Computed values

crystal & space group & method & mean linear thermal expansion at 300 K by a learned potential [10⁻⁶/K] & mean linear thermal expansion from 300 to 1000 K by a learned potential [10⁻⁶/K] & mean Grüneisen parameter at 300 K by a learned potential & thermal pressure coefficient at 300 K by a learned potential [MPa/K] \\
\hline
monoclinic CsSrPd$_3$Sb$_3$ & C2/m & a learned potential, quasi-harmonic to first order, on a structure that the potential relaxed and DFT didn't & 15.1 & 15.4 & 1.22 & 1.90 \\